Simulation summary

DFT-r2SCAN predicts that the Ni-doped Σ27(115)[1-10] STGB in fcc Cu (solute swapped for a Cu atom 0.7 Å from the plane of the boundary, one per 1.00 nm² of boundary area) (remark: this method missed its lab check) has a segregation energy from a substitutional site in bulk Cu (negative if bound) of 0.01 eV.